## AgAu in P4/nmm, 2/2 SL
DFT-PBEsol results
(ρλ)_c: 9.646 10⁻¹⁶ Ω m²

## Pb2Sn2SeSTe2 in P4/mmm, 2/2 SL
DFT-PBE results
volume: 31.6 Å³/atom